## O-covered Mo(110) (0.50 ML, threefold sites, 2×1), Cl atom (bonded to 3 Mo of the surface) of reacted BCl3 (split into BCl2 (on Mo and O) and Cl (on Mo)), 0.89 nm⁻² coverage
PBEsol ΔSCF on r2SCAN+rVV10 geometries results
remark: its lab check passed, but had no case like this; other products may be lower
BE(Cl 2p3/2) relative to the Fermi edge with single-line experimental calibration: 199.03 eV

## amorphous Al2O3 with 7.2 F per nm², Cl atom (bonded to Si, and to Al of the surface) of intact adsorbed SiMe3Cl, coverage 0.90 per nm²
PBEsol ΔSCF on r2SCAN+rVV10 geometries results
remark: its lab check passed, but had no case like this; one small patch, and a learned potential made the glass; the surface is metastable, as it has a lower form
Cl 2p3/2 BE (vs. E_vac of the adsorbate-free surface, one-point calibration to experiment): 206.43 eV

## clean C54-TiSi2(001), Cl atom (bonded to Ti of the surface) of reacted SiHCl3 (split into Cl2HSi (on Si and Ti) and Cl (on Ti)), 0.64 nm⁻² coverage
RPBE ΔSCF on r2SCAN+rVV10 geometries results
remark: its lab check passed, but had no case like this; the thin slab distorts; the surface is metastable, as it has a lower form; other products may be lower
BE(Cl 2p3/2) relative to the Fermi edge with single-line experimental calibration: 198.15 eV

## bare, unpassivated (110) RuAl, Cl atom (bonded to Ta) of intact adsorbed TaCl5, 1.00 nm⁻² coverage
PBEsol ΔSCF on r2SCAN+rVV10 geometries results
remark: its lab check passed, but had no case like this; at best metastable, as a reacted form is lower; a charge-transfer final state, so the main line may lie higher
BE(Cl 2p3/2) relative to the Fermi edge with single-line experimental calibration: 197.74 eV

## p(2×2) asymmetric-dimer reconstruction of clean Si(100), Cl atom (bonded to Si of the surface; one of 2 alike) of reacted MoOCl4 (split into Cl2MoO (on Si) and 2 × Cl (on Si)), 0.85 nm⁻² coverage
r2SCAN ΔSCF on r2SCAN+rVV10 geometries results
remark: its lab check passed, but had no case like this; other products may be lower
Cl 2p3/2 BE (vs. E_vac of the adsorbate-free surface, one-point calibration to experiment): 204.03 eV

## bare Cu(111), Cl atom (in ClH2Si; bonded to Si) of reacted SiH3Cl (split into ClH2Si (on Cu) and H (on Cu)), coverage 1.14 per nm²
RPBE ΔSCF on r2SCAN+rVV10 geometries results
remark: its lab check passed, but had no case like this; other products may be lower
BE(Cl 2p3/2) relative to the Fermi edge with single-line experimental calibration: 198.90 eV

## bare CoSi2(111), ending in a Si-Co-Si trilayer, Cl atom (in Cl2Si; bonded to Si; one of 2 alike) of reacted SiCl4 (split into Cl2Si (on Co) and 2 × Cl (on Co and Si)), coverage 0.91 per nm²
r2SCAN ΔSCF on r2SCAN+rVV10 geometries results
remark: its lab check passed, but had no case like this; other products may be lower
BE(Cl 2p3/2) relative to the Fermi edge with single-line experimental calibration: 199.22 eV

## clean amorphous InGaZnO4 surface, Cl atom (in BCl2; bonded to B, and to Zn of the surface) of reacted BCl3 (split into BCl2 (on O and Zn) and Cl (on Ga)), 0.86 nm⁻² coverage
r2SCAN ΔSCF on r2SCAN+rVV10 geometries results
remark: its lab check passed, but had no case like this; one small patch, and a learned potential made the glass; other products may be lower
Cl 2p3/2 BE (vs. E_vac of the adsorbate-free surface, one-point calibration to experiment): 206.06 eV

## uncovered (111) face of rhodium, Cl atom (bonded to 3 Rh of the surface; one of 2 alike) of reacted Cl2 (split into 2 × Cl (on Rh)), 1.01 nm⁻² coverage
RPBE ΔSCF on r2SCAN+rVV10 geometries results
remark: other products may be lower
BE(Cl 2p3/2) relative to the Fermi edge with single-line experimental calibration: 198.64 eV

## uncovered (0001) face of ruthenium, Cl atom (bonded to 3 Ru of the surface; one of 2 alike) of reacted GaCl3 (split into ClGa (on Ru) and 2 × Cl (on Ru)), 0.99 nm⁻² coverage
RPBE ΔSCF on r2SCAN+rVV10 geometries results
remark: its lab check passed, but had no case like this; other products may be lower
BE(Cl 2p3/2) relative to the Fermi edge with single-line experimental calibration: 198.91 eV

## bare NiSi(010), in the setting Pnma, whose b is the shortest axis, Cl atom (bonded to Mo, and to Ni of the surface) of intact adsorbed MoO2Cl2, coverage 0.89 per nm²
r2SCAN ΔSCF on r2SCAN+rVV10 geometries results
remark: its lab check passed, but had no case like this; the thin slab distorts; the surface is metastable, as it has a lower form
BE(Cl 2p3/2) relative to the Fermi edge with single-line experimental calibration: 198.59 eV

## bare Si0.5Ge0.5(100), with buckled dimers (p(2×2)), Cl atom (in Cl2HSi; bonded to Si; one of 2 alike) of reacted SiHCl3 (split into Cl2HSi (on Ge) and Cl (on Si)), coverage 0.82 per nm²
r2SCAN ΔSCF on r2SCAN+rVV10 geometries results
remark: its lab check passed, but had no case like this; one random arrangement of the alloy; other products may be lower
Cl 2p3/2 BE (vs. E_vac of the adsorbate-free surface, one-point calibration to experiment): 204.73 eV

## α-cristobalite SiO2(101) surface with 4.9 single silanol groups per nm², Cl atom (in Cl4W; bonded to W; Cl-W 2.29 Å; one of 2 alike) of the adsorbed product of the step O-H* + WCl5 → O-WCl4* + HCl, 0.61 nm⁻² coverage
r2SCAN ΔSCF on r2SCAN+rVV10 geometries results
remark: its lab check passed, but had no case like this; the product may have lower forms
Cl 2p3/2 BE (vs. E_vac of the adsorbate-free surface, one-point calibration to experiment): 204.90 eV

## β-Si3N4(10-10) with 4.5 NH2 and 4.5 NH per nm², Cl atom (no bond to the surface; accepting 3 H bonds from N) of reacted HCl (split into Cl (with no bond to the surface) and H (on N)), coverage 0.76 per nm²
HSE06 ΔSCF on r2SCAN+rVV10 geometries results
remark: its lab check passed, but had no case like this; other products may be lower
Cl 2p3/2 BE (vs. E_vac of the adsorbate-free surface, one-point calibration to experiment): 201.32 eV

## uncovered (0001) face of cobalt, Cl atom (bonded to 3 Co of the surface) of reacted SiMe3Cl (split into C2H6Si (on Co), CH3 (on Co) and Cl (on Co)), 1.19 nm⁻² coverage
RPBE ΔSCF on r2SCAN+rVV10 geometries results
remark: its lab check passed, but had no case like this; other products may be lower
BE(Cl 2p3/2) relative to the Fermi edge with single-line experimental calibration: 198.75 eV

## bare Al(111), Cl atom (bonded to Al) of intact adsorbed AlCl3, coverage 0.91 per nm²
PBEsol ΔSCF on r2SCAN+rVV10 geometries results
remark: its lab check passed, but had no case like this; a charge-transfer final state, so the main line may lie higher
BE(Cl 2p3/2) relative to the Fermi edge with single-line experimental calibration: 198.99 eV

## bare, unpassivated (110) NiAl, Cl atom (bonded to Mo, and to Al of the surface; Cl-Mo 2.68 Å, Cl-surface Al 2.25 Å) of intact adsorbed MoOCl4, 1.08 nm⁻² coverage
RPBE ΔSCF on r2SCAN+rVV10 geometries results
remark: its lab check passed, but had no case like this; may be in another magnetic state; at best metastable, as a reacted form is lower
BE(Cl 2p3/2) relative to the Fermi edge with single-line experimental calibration: 198.34 eV

## bare, unpassivated (100) MgO, Cl atom (bonded to Mg of the surface; accepting an H bond from O) of reacted HCl (split into Cl (on Mg) and H (on O)), 0.71 nm⁻² coverage
r2SCAN ΔSCF on r2SCAN+rVV10 geometries results
remark: its lab check passed, but had no case like this; other products may be lower
Cl 2p3/2 BE (vs. E_vac of the adsorbate-free surface, one-point calibration to experiment): 202.05 eV

## monoclinic HfO2(-111) hydroxylated to 2.3 bridged and 2.3 terminal OH groups/nm², Cl atom (in Cl5Si2; bonded to Si; Cl-Si 2.04 Å; one of 2 alike) of reacted Si2Cl6 (split into Cl5Si2 (on Hf and O) and Cl (on Hf)), 0.76 nm⁻² coverage
r2SCAN ΔSCF on r2SCAN+rVV10 geometries results
remark: its lab check passed, but had no case like this; other products may be lower
Cl 2p3/2 BE (vs. E_vac of the adsorbate-free surface, one-point calibration to experiment): 204.61 eV

## bare rutile SnO2(110), Cl atom (bonded to Sn of the surface) of the adsorbed product of the step HfCl4 → HfCl3* + Cl*, coverage 0.78 per nm²
PBEsol ΔSCF on r2SCAN+rVV10 geometries results
remark: its lab check passed, but had no case like this; the product may have lower forms
Cl 2p3/2 BE (vs. E_vac of the adsorbate-free surface, one-point calibration to experiment): 204.09 eV

## AlN(0001) with 75% F coverage relative to the top-layer Al sites, Cl atom (bonded to Hf; one of 2 alike) of intact adsorbed HfCl4, 1.00 nm⁻² coverage
HSE06 ΔSCF on r2SCAN+rVV10 geometries results
remark: its lab check passed, but had no case like this; the slab has an unscreened polarization field; the slab's own field lowers the top's lines by roughly 0.55 eV against the substrate's; a bond of the surface opens
Cl 2p3/2 BE (vs. E_vac of the adsorbate-free surface, one-point calibration to experiment): 204.83 eV

## gaseous chlorotrimethylsilane (SiMe3Cl), Cl atom (bonded to Si), free molecule
HSE06 ΔSCF on r2SCAN+rVV10 geometries results
Cl 2p3/2 core-electron binding energy (CEBE) relative to vacuum after calibration to a single measured line: 205.30 eV
Cl 2p3/2 core-electron binding energy shift (ΔCEBE) relative to Cl bound to H in an isolated HCl molecule: -2.09 eV

## pristine (010) facet of β-phase Ga2O3, Cl atom (bonded to 2 Ga of the surface) of the adsorbed product of the step MoO2Cl2 → MoO2Cl* + Cl*, 0.73 nm⁻² coverage
r2SCAN ΔSCF on r2SCAN+rVV10 geometries results
remark: its lab check passed, but had no case like this; the surface is metastable, as it has a lower form; the product may have lower forms
Cl 2p3/2 BE (vs. E_vac of the adsorbate-free surface, one-point calibration to experiment): 205.45 eV

## uncovered (110) face of tungsten, Cl atom (bonded to 3 W of the surface) of the adsorbed product of the step MoOCl4 → MoOCl3* + Cl*, 0.88 nm⁻² coverage
PBEsol ΔSCF on r2SCAN+rVV10 geometries results
remark: its lab check passed, but had no case like this; not fully relaxed in its magnetic state; the product may have lower forms
BE(Cl 2p3/2) relative to the Fermi edge with single-line experimental calibration: 199.63 eV

## gaseous silicon dichloride (SiCl2), Cl atom (bonded to Si; one of 2 alike), free molecule
r2SCAN ΔSCF on r2SCAN+rVV10 geometries results
Cl 2p3/2 core-electron binding energy (CEBE) relative to vacuum after calibration to a single measured line: 206.13 eV
Cl 2p3/2 core-electron binding energy shift (ΔCEBE) relative to Cl bound to H in an isolated HCl molecule: -1.26 eV
initial-state term of ΔE_B(Cl 2p3/2) relative to Cl attached to H in HCl gas: 0.06 eV
final-state contribution to the Cl 2p3/2 core-level shift relative to Cl bonded to H in gas-phase HCl: -1.32 eV